Computed values

Si dangling bond (backed by three O) near the interface of SiO2 on Si(001) under 1.5% biaxial tension, at a depth of 3.6 Å in amorphous SiO2 from interface 2 | HISS (remark: one site in one model; the same calculation in HSE06 missed its lab check) | trap energy E_T − E_V for the +1/0 transition, referenced to the Si valence band 0.17 eV
O-vacancy defect near the interface between HfO2 and Si(001), in amorphous HfO2, 6.5 Å from interface 1 (HfO2 on the top Si(001) surface), site bonded to 3 Hf | TASK (remark: one site in one model; a lower structure may be missing; the same calculation in HSE06 missed its lab check) | trap energy E_T − E_V for the +2/+1 transition, referenced to the Si valence band 0.68 eV
SiO2-covered Si(110) capped with HfO2, Si dangling bond (backed by three Si, a centre of the Pb family) near the interface, distance from interface 4 0.9 Å, within Si, underside (110) face adjoining SiO2 | DFT (r2SCAN) (remark: one site in one model; the same calculation in HSE06 failed its lab check) | trap energy E_T − E_V for the 0/-1 transition, referenced to the Si valence band 0.76 eV
near-interface N dangling bond back-bonded to two Si for Si3N4 on Si(001), depth in Si = 0.1 Å, relative to interface 2 | HISS (remark: one site in one model; the same calculation in HSE06 failed its lab check) | trap energy E_T − E_V for the 0/-1 transition, referenced to the Si valence band 0.19 eV
near-interface H interstitial in Si4O5N2/Si(001), 8.2 Å from interface 2 into the Si, q = +1: bonded to 2 Si, q = -1: bonded to 1 Si | TASK (remark: one site in one model; a metastable level in HSE06; the same calculation in HSE06 missed its lab check) | trap energy E_T − E_V for the +1/0 transition, referenced to the Si valence band 0.66 eV | trap energy E_T − E_V for the 0/-1 transition, referenced to the Si valence band 0.65 eV